Calculated properties

cubic Co3 Rh1 Si8 (Pm-3m) was studied in r2SCAN+rVV10 (remark: doubtful: it includes the strain energy of another functional's geometry), where its energy of mixing ΔE_mix (reference states: CoSi2 and RhSi2, both in space group Fm-3m) equals 5.891 meV atom⁻¹.